- Mg2WMoN4 [P-6m2]: RPA@r²SCAN energy of formation -0.98 eV/atom